DFT results

r2SCAN run on rhombohedral Bi1 S3 Sc1 (space group R3c) finished: m*_DOS (electrons) = 4.5 m_0, effective density of states for electrons at room temperature = 2.4e+20 cm⁻³, energy separation to the next conduction band = 0.00 eV, hole mass = 1.0 m_0, density of states effective mass of holes = 3.8 m_0, effective density of states at the valence band edge at room temperature = 1.9e+20 cm⁻³
r2SCAN run on orthorhombic ordered Hf0.5Ti0.5O2 (space group Cmmm) finished: m*_DOS (electrons) = 1.4 m_0, effective density of states for electrons at room temperature = 3.9e+19 cm⁻³, energy separation to the next conduction band = 0.35 eV, hole mass = 2.0 m_0, density of states effective mass of holes = 2.0 m_0, effective density of states at the valence band edge at room temperature = 7.2e+19 cm⁻³
r2SCAN run on orthorhombic F2 Li5 O4 P1 (space group Amm2) finished: m*_DOS (electrons) = 0.70 m_0, effective density of states for electrons at room temperature = 1.5e+19 cm⁻³, energy separation to the next conduction band = 2.03 eV, hole mass = 3.2 m_0, density of states effective mass of holes = 5.7 m_0, effective density of states at the valence band edge at room temperature = 3.4e+20 cm⁻³
r²SCAN+rVV10 run on Fr2RbInI6 (space group Fm-3m) finished: m*_DOS (electrons) = 0.38 m_0, effective density of states for electrons at room temperature = 5.8e+18 cm⁻³, energy separation to the next conduction band = 2.19 eV, hole mass = 1.8 m_0, density of states effective mass of holes = 6.6 m_0, effective density of states at the valence band edge at room temperature = 4.2e+20 cm⁻³
r2SCAN run on trigonal Cs1 F6 Na1 Se1 (space group P312) finished: m*_DOS (electrons) = 2.0 m_0, effective density of states for electrons at room temperature = 7.1e+19 cm⁻³, energy separation to the next conduction band = 0.29 eV, hole mass = 13 m_0, density of states effective mass of holes = 12 m_0, effective density of states at the valence band edge at room temperature = 1.1e+21 cm⁻³
r2SCAN run on triclinic Cu1 O6 Ta2 (space group P-1) finished: m*_DOS (electrons) = 9.3 m_0, effective density of states for electrons at room temperature = 7.1e+20 cm⁻³, gap to the next-higher conduction band in the same spin channel = 2.07 eV, hole mass = 4.1 m_0, density of states effective mass of holes = 7.4 m_0, effective density of states at the valence band edge at room temperature = 5.1e+20 cm⁻³
r2SCAN run on orthorhombic Ba1 Eu1 Li1 O3 (space group Cmcm) finished: m*_DOS (electrons) = 7.5 m_0, effective density of states for electrons at room temperature = 5.1e+20 cm⁻³, gap to the next-higher conduction band in the same spin channel = 0.00 eV, exchange splitting between the conduction band minima of the two spin channels = 2.33 eV, hole mass = 2.1 m_0, density of states effective mass of holes = 3.7 m_0
r2SCAN run on cubic Ag3 Na1 S4 Ti1 (space group P-43m) finished: m*_DOS (electrons) = 4.9 m_0, effective density of states for electrons at room temperature = 2.7e+20 cm⁻³, energy separation to the next conduction band = 0.12 eV, hole mass = 0.82 m_0, density of states effective mass of holes = 2.0 m_0, effective density of states at the valence band edge at room temperature = 7.3e+19 cm⁻³
r²SCAN+rVV10 run on orthorhombic Ba1 S3 (space group Aea2) finished: m*_DOS (electrons) = 1.5 m_0, effective density of states for electrons at room temperature = 4.6e+19 cm⁻³, energy separation to the next conduction band = 0.00 eV, hole mass = 0.85 m_0, density of states effective mass of holes = 0.83 m_0, effective density of states at the valence band edge at room temperature = 1.9e+19 cm⁻³
r2SCAN run on orthorhombic Hf3 N2 O3 (space group Cmc21) finished: m*_DOS (electrons) = 2.9 m_0, effective density of states for electrons at room temperature = 1.2e+20 cm⁻³, energy separation to the next conduction band = 0.00 eV, hole mass = 2.5 m_0, density of states effective mass of holes = 5.7 m_0, effective density of states at the valence band edge at room temperature = 3.4e+20 cm⁻³
r2SCAN run on monoclinic Ca5 P8 (space group C2/m) finished: m*_DOS (electrons) = 1.3 m_0, effective density of states for electrons at room temperature = 3.5e+19 cm⁻³, energy separation to the next conduction band = 0.38 eV, hole mass = 0.76 m_0, density of states effective mass of holes = 1.4 m_0, effective density of states at the valence band edge at room temperature = 4.3e+19 cm⁻³
r²SCAN+U run on orthorhombic Br1 Mn2 O3 (space group Pnma) finished: m*_DOS (electrons) = 2.1 m_0, effective density of states for electrons at room temperature = 7.8e+19 cm⁻³, gap to the next-higher conduction band in the same spin channel = 0.13 eV, hole mass = 2.6 m_0, density of states effective mass of holes = 6.3 m_0, effective density of states at the valence band edge at room temperature = 4e+20 cm⁻³
r²SCAN+rVV10 run on AuInSe2 (space group P-421m) finished: m*_DOS (electrons) = 1.4 m_0, effective density of states for electrons at room temperature = 4.3e+19 cm⁻³, energy separation to the next conduction band = 0.57 eV, hole mass = 1.1 m_0, density of states effective mass of holes = 4.0 m_0, effective density of states at the valence band edge at room temperature = 2e+20 cm⁻³
r²SCAN+rVV10 run on monoclinic C10H16Cl2Si2 (space group P21/c) finished: m*_DOS (electrons) = 15 m_0, effective density of states for electrons at room temperature = 1.5e+21 cm⁻³, energy separation to the next conduction band = 0.00 eV, hole mass = 5.8 m_0, density of states effective mass of holes = 4.4 m_0, effective density of states at the valence band edge at room temperature = 2.3e+20 cm⁻³
r²SCAN+U run on triclinic Bi1 Cr1 Ge1 O5 (space group P-1) finished: m*_DOS (electrons) = 0.76 m_0, effective density of states for electrons at room temperature = 1.7e+19 cm⁻³, gap to the next-higher conduction band in the same spin channel = 0.38 eV, hole mass = 9.5 m_0, density of states effective mass of holes = 9.0 m_0, effective density of states at the valence band edge at room temperature = 6.8e+20 cm⁻³
r²SCAN+rVV10 run on triclinic Cl8 H2 Os1 Rb1 (space group P-1) finished: m*_DOS (electrons) = 14 m_0, effective density of states for electrons at room temperature = 1.3e+21 cm⁻³, gap to the next-higher conduction band in the same spin channel = 0.05 eV, hole mass = 8.4 m_0, density of states effective mass of holes = 9.3 m_0, effective density of states at the valence band edge at room temperature = 7.1e+20 cm⁻³